First-principles data

Bi2Te3 in C2/m; derived from perturbation theory for the dielectric response (r2SCAN); highest principal index of refraction 5.19; average Bi BEC 4.83 e